formula, symmetry, case, theory, result
As2 C3 Hf8 N3, "P-3m1, no. 164", "point defect O_N (site 1 of 2), x_O = 11.1%", DFT (r2SCAN), lattice constant a 3.331 Å; lattice constant c 22.76 Å; average distance from the dopant site to its 6 nearest neighbors 2.411 Å; relative variation of the volume per atom 0.222 %
orthorhombic perovskite zinc metagermanate, -, "point defect Ti_Ge, x_Ti = 12.5%", hybrid DFT (HSE06), lattice constant a 5.091 Å; b lattice parameter 7.324 Å; lattice constant c 5.002 Å; average distance from the dopant site to its 6 nearest neighbors 1.945 Å; relative variation of the volume per atom 0.865 %
Pt8Ag4Se15S, Pm, -, DFT (r2SCAN), lattice constant a 7.624 Å; b lattice parameter 7.569 Å; lattice constant c 10.72 Å
NbFe8Al3, P3m1, -, DFT (r2SCAN), lattice constant a 4.803 Å; lattice constant c 7.769 Å